Computed values

With optB86b-vdW, we obtain for Pt substituting for Ir in TiFeIrIn in F-43m (1 in 8) a mean density of states in a window of roughly ±0.4 eV centred on E$_F$ of 0.466 states/eV per atom, a spin polarization around the Fermi energy of 6.21 %, a total spin magnetic moment of the cell of 0.161 μB and a highest spin magnetic moment among all atomic sites of 0.750 μB. With r2SCAN, we obtain for NbTi$_2$ in I4/mmm, #139 a ΔE$_f$ of 0.08 eV per atom. With HISS, we obtain for neutral Au on the Sc site (14-fold site) in Au$_2$CoSc$_3$ in P4/mmm, #123 (periodic cell with 24 atoms) a mean density of states in a window of roughly ±0.4 eV centred on E$_F$ of 0.371 states/eV per atom, a spin polarization around the Fermi energy of 16.71 %, a total spin magnetic moment of the cell of 1.542 μB and a highest spin magnetic moment among all atomic sites of 1.682 μB. With evGW0@r²SCAN, we obtain for a neutral O vacancy defect in Al$_2$CO in P$\bar{4}$m2, #115 (periodic cell with 32 atoms) a computed widest DOS gap near the Fermi level E$_F$ of 2.141 eV and a computed E$_{gap}$ (HOMO-LUMO) of 2.141 eV. Calculations on MoTaW$_4$ in P$\bar{3}$m1, #164 with HSE06 (remark: doubtful: it includes the strain energy of another functional's geometry) yield a ΔE$_f$ of -0.08 eV per atom. Calculations on Mo substituting for W (site 1 of 2) in Mn3WO6 in R-3 (1 in 4) with r2SCAN (remark: not the ground state) yield a total spin magnetic moment of the cell of 60 μB, a highest spin magnetic moment among all atomic sites of 4.477 μB and a median energy of optical excitations of 3.458 eV. With HSE06, we obtain for a neutral F interstitial in CsF$_6$RbTe in P3, #143 (pure-element reservoirs, 27-atom supercell) an energy of formation of -0.85 eV. With mBJ, we obtain for BaSrPd2Te2 in Pc a computed bandgap energy of 0.62 eV. Calculations on P substituting for C (next to 6 W) in Hf2W2C3Si in P63/mmc (16.7% P) with r2SCAN yield a unit cell dimension a of 3.179 Å, a c-axis length of 24.36 Å, a mean dopant-site bond length (CN = 6) of 2.622 Å and a per-atom volume change ΔV/V$_0$ of 4.825 %. Calculations on ordered Hf$_{0.75}$Ti$_{0.25}$S$_{1.5}$Se$_{0.5}$ in Cm, #8 with HSE06+D3 yield a V/N of 22.7 Å3/atom. Calculations on a neutral C vacancy defect (next to 5 Ti and 1 V) in C$_2$Ti$_2$V in C2/m, #12 (periodic cell with 30 atoms) with PBEsol (remark: doubtful: the average over energy may be far from the value at the Fermi level itself, and can even change the other way) yield a mean density of states in a window of roughly ±0.4 eV centred on E$_F$ of 0.620 states/eV per atom. Calculations on IrNbTiV in F$\bar{4}$3m, #216 with MACE-MPA-0 (machine-learned potential) yield an aggregate compressional wave velocity V$_P$ of 5.519 km/s, a transverse acoustic velocity v$_T$ in polycrystalline form of 2.353 km/s and a θ$_D$ from elastic constants of 319.8 K.